crystal, case, functional, remark, result
a-InGaZnO (In:Ga:Zn = 2:1:3), "O atom (neighbours Zn at 2.04 Å (which has 4 O), In at 2.19 Å (5 O), In at 2.22 Å (5 O), Zn at 2.27 Å (4 O); 3.88 Å from the defect) at interstitial H (charge -1; as H on metal; nearest metals In at 1.9 Å, In at 2.0 Å, In at 3.0 Å, Zn at 3.5 Å and Zn at 3.6 Å)", r2SCAN ΔSCF, "not checked against measurements; a learned potential made the glass; usually not the lowest form at this charge; includes a lasting rearrangement of the glass; without the cell's charged background, about 0.2 eV higher per unit of positive charge", O 1s binding energy relative to the average for oxygen in the defect-free film 0.17 eV
a-InGaZnO (In:Ga:Zn = 5:1:6), O atom (of those within 4 Å) whose 1s level changes most at an O vacancy (charge +2), LAK ΔSCF on r2SCAN geometries, "not checked against measurements; a learned potential made the glass; without the cell's charged background, about 0.2 eV higher per unit of positive charge; some sites aren't minima in HSE06; some sites include a lasting rearrangement of the glass", "O 1s BE shift vs. the defect-free film's O mean (average of 28 sites) 0.43 eV; O 1s binding energy minus its mean over O atoms in the defect-free film, lowest of 28 sites -0.91 eV; E_b(O 1s, highest of 28 sites) − E_b(O 1s, defect-free film mean) 1.35 eV; O 1s core-level binding energy shift relative to the O average in the defect-free film, averaged over the 3 sites bonded to 2 In and 1 Zn 0.16 eV; O 1s core-level shift (CLS) averaged over the 3 sites with 4 In as bonded neighbours and referenced to the mean O binding energy in the defect-free film 0.40 eV; ΔE_B(O 1s) relative to the O average in the defect-free film (mean of the 5 sites coordinated to 1 In, 1 Ga and 2 Zn) 0.68 eV"
"zinc-blende ZnS(110) with one H2S per top-layer Zn, one third dissociated to SH + H", "O atom (in HO2; bonded to H and O; donating an H bond to S) of reacted O3 (split into HO2 (with H from the slab, on S) and HOS (with SH from the slab, on Zn)), areal coverage of 0.82 per square nanometer", r2SCAN ΔSCF on r2SCAN+rVV10 geometries, "not checked against measurements; the surface is metastable, as it has a lower form; other products may be lower; less sure, as electrons probably drifted into a level that the hole pulls down", O 1s binding energy shift referenced to O bonded to 2 O in the free O3 molecule -9.38 eV; final-state (screening) contribution to the O 1s core-level binding-energy shift relative to O bonded to 2 O in gaseous O3 -3.06 eV
a-InGaZnO (In:Ga:Zn = 1:4:1), "O atom (neighbours Ga at 1.84 Å (which has 4 O), Ga at 1.96 Å (5 O), In at 2.11 Å (5 O)), quenched, defect-free, sample ID 3", HSE06 ΔSCF on r2SCAN geometries, not checked against measurements; a learned potential made the glass, O 1s binding energy relative to the average for oxygen in the defect-free film -0.37 eV
bare hexagonal La2O3(0001) surface, "O atom (bonded to H and C, and to La of the surface; donating an H bond to O) of intact adsorbed iPrOH, areal coverage of 0.83 per square nanometer", r2SCAN ΔSCF on r2SCAN+rVV10 geometries, "its lab check passed, but had no case like this; the substrate's O line converged slowly; a little less sure, as it converged slowly", O 1s relative binding energy (substrate line set to zero) 3.55 eV; core-hole screening contribution to the O 1s BE shift relative to the substrate signal 1.72 eV
amorphous GaZnO_x (Ga/Zn = 1/2), "O atom (neighbours Zn at 1.95 Å (which has 4 O), Zn at 1.98 Å (4 O), Zn at 2.01 Å (4 O), Zn at 2.02 Å (3 O); 3.26 Å from the defect) at an O vacancy (charge 0; the missing O was bonded to 4 Zn; nearest metals Zn at 1.5 Å, Zn at 1.6 Å, Zn at 1.9 Å, Zn at 2.2 Å and Zn at 3.1 Å)", HSE06 ΔSCF on r2SCAN geometries, not checked against measurements; a learned potential made the glass, O 1s binding energy relative to the average for oxygen in the defect-free film -0.28 eV
amorphous InZnO_x (In/Zn = 1/3), "O atom (neighbours Zn at 1.87 Å (which has 4 O), Zn at 1.92 Å (4 O), Zn at 1.96 Å (4 O); 3.88 Å from the defect) at an O vacancy holding one H (charge -1; as H on metal; the missing O was bonded to 1 In and 3 Zn; nearest metals In at 1.5 Å, Zn at 1.8 Å, Zn at 1.9 Å, Zn at 2.2 Å and In at 3.3 Å)", r2SCAN ΔSCF, "not checked against measurements; a learned potential made the glass; it may ionize in a larger cell; metals trap two of the electrons, and in HSE06 such forms are almost never as stable as charge +1; without the cell's charged background, about 0.2 eV higher per unit of positive charge", O 1s binding energy relative to the average for oxygen in the defect-free film -0.75 eV
a-ZrO2-coated a-Al2O3, O atom (bonded to 2 Zr at 1.94 to 1.96 Å with an angle of 164°; 2.5 Å from the defect's centre; 3.3 Å into the amorphous ZrO2 from the interface) at an O vacancy (charge +1; spin moment 1 μB; 5.7 Å into the amorphous ZrO2 from the interface) in a stack, PBEsol ΔSCF on HSE06 geometries, atoms' shifts narrowly missed their lab check; one small model of the interface; the mean of any spin-split line, ΔBE(O 1s) vs. the interior mean of defect-free amorphous ZrO2 0.03 eV